Calculations on ordered PtS₀.₅Se₁.₅ in Pm, monoclinic with vdW-DF-cx yield an energy relative to the P21/m ordering of 3.121 meV/atom. Calculations on CoFeB₂ in Cc, monoclinic with r2SCAN (remark: doubtful: it includes the strain energy of another functional's geometry) yield an energy relative to the P21/m ordering of 9.918 meV/atom. With WC, we obtain for PtSTe in Cm, monoclinic (ordered Pm structure with 50% unlike-atom pairs) (remark: doubtful: it includes the strain energy of another functional's geometry) an energy relative to the P21/m ordering of -21.89 meV/atom. With EAM (force field), we obtain for Al₃Ni₂Co in C2/m, monoclinic an energy relative to the P21/m ordering of 8.630 meV/atom. With r2SCAN, we obtain for BiSbSeTe₂ in P2/m, monoclinic (remark: doubtful: it includes the strain energy of another functional's geometry) an energy relative to the P21/m ordering of 0.322 meV/atom.